{"formula": "tetragonal zinc tin antimonide (ZnSnSb2)", "sg": "No. 122", "case": "substitutional aluminum impurity at the tin site, 25% Al", "xc": "PBEsol", "lattice parameter a [Å]": 6.206, "cell length c [Å]": 12.55, "doped-site bond distance d_avg, averaged over the 4 nearest neighbours [Å]": 2.675, "volume change per atom [%]": -2.838}
{"formula": "Ni3Te4", "sg": "C2/m", "xc": "PBEsol", "volumetric mass density [g cm⁻³]": 8.311, "mean nearest-neighbour distance [Å]": 2.582, "lattice parameter a [Å]": 12.40, "lattice parameter b [Å]": 3.935, "cell length c [Å]": 6.667, "β angle of the conventional unit cell [deg]": 122.5}
{"formula": "monoclinic HfTiGe2Te8", "sg": "No. 8", "case": "2D sheet, 2 layers", "xc": "optB88-vdW", "electron affinity χ [eV]": 4.4}
{"formula": "orthorhombic GeSiO4(1 0 0) slab", "sg": "No. 65", "case": "15.3 Å film", "xc": "TPSS", "IP [eV]": 8.0}